DFT results

Calculations on Cu2FeSnSe4 (space group I-42m) with DFT-r2SCAN yield a root mean square atomic displacement (Se, ∥ c, 298 K) of 0.101 angstrom and a u_rms,⊥c(Se, 298 K) of 0.106 angstrom.
Calculations on orthorhombic Rh7Zn5B3 (space group Pmma) with DFT-PBEsol yield a Drude plasma frequency of 3.8 eV, a square root of the mean-square Fermi velocity of 0.47 ×10⁶ m/s, a logarithmic moment ωln of the Eliashberg function of 18 meV, a coupling-weighted RMS phonon energy of 28 meV, an electron-phonon coupling constant λ times mean square phonon energy of 160 meV² and a λ-weighted median phonon energy of 17 meV.
Calculations on Nb2VSe4 (space group C2/m) with DFT-PBEsol yield a resistivity ρ at 300 K of 260 μΩ·cm.
With r2SCAN and r2SCAN+rVV10, we obtain for hexagonal ordered Sr0.5Ca0.5P (space group P-62m) a static dielectric constant κ of 11.